| Formula | Space group | Theory | Result |
|---|---|---|---|
| A-site-ordered perovskite YCu₃Mn₄O₁₂ | Im3̄ | r²SCAN | Cu atomic magnetic moment μ(Cu) -0.61 Bohr magnetons; Mn atomic magnetic moment μ(Mn) 2.71 Bohr magnetons; O atomic magnetic moment μ(O) -0.05 Bohr magnetons |
| AlCrTaO6 | P42nm | r²SCAN | Cr atomic magnetic moment μ(Cr) 1.73 Bohr magnetons |
| tetragonal calcium chromium nickel arsenide (CaCrNiAs₂) | I4̄m2 | r²SCAN | Cr atomic magnetic moment μ(Cr) 2.61 Bohr magnetons; Ni atomic magnetic moment μ(Ni) -0.56 Bohr magnetons; As atomic magnetic moment μ(As) -0.14 Bohr magnetons |
| rhombohedral nickel iron palladium oxide (Ni₂FePdO₆) | R3 | r²SCAN | Fe atomic magnetic moment μ(Fe) -3.31 Bohr magnetons; Pd atomic magnetic moment μ(Pd) 0.05 Bohr magnetons |
| rhombohedral intermetallic BaIr | R3̄m | r²SCAN+rVV10 | Ba atomic magnetic moment μ(Ba) 0.04 Bohr magnetons; Ir atomic magnetic moment μ(Ir) 0.51 Bohr magnetons |
| 1T-CrTe2 | P-3m1 | r²SCAN+rVV10 | Cr atomic magnetic moment μ(Cr) 2.96 Bohr magnetons; Te atomic magnetic moment μ(Te) -0.19 Bohr magnetons |
| tetragonal intermetallic PuMg₃Rh₄ | P4/mmm | r²SCAN | Pu atomic magnetic moment μ(Pu) 4.03 Bohr magnetons; Rh atomic magnetic moment μ(Rh) -0.10 Bohr magnetons |
| monoclinic strontium palladium phosphide (Sr₆PdP) | C2/m | r²SCAN+rVV10 | Pd atomic magnetic moment μ(Pd) 0.04 Bohr magnetons |